Calculated properties

When a gain peak (mostly the scissor of NH2 bonded to Hf) in the infrared difference spectrum (after less before, reacting groups only, field normal to the surface, 20 cm-1 line width) of the step O-HfI3* + NH3 → O-HfI2(NH2)* + HI (earlier: HfI4 binds at O-H and loses I as HI) on (101) surface of α-cristobalite SiO2 with 4.9 Q³ silanols/nm² (1.6 nm² per periodic cell) is calculated with r²SCAN+rVV10 (remark: not checked against measurements; the product may have lower forms), the IR band strength gained per cell, quoted for a single line with the same peak height is 6.4 km/mol.
When a gain peak (mostly the symmetric C-H stretch of CH3 bonded to Ge) in the infrared difference spectrum (after less before, reacting groups only, field normal to the surface, 20 cm-1 line width) of the step SiH3CH3(g) → SiH3* + CH3* (at neighbouring atoms of two dimers in one row (bare Ge and bare Ge)) on otherwise H-terminated Si(001)-2×1 (2.4 nm² per periodic cell) is calculated with r²SCAN+rVV10 (remark: not checked against measurements; the product may have lower forms), the IR band strength gained per cell, quoted for a single line with the same peak height is 3.1 km/mol.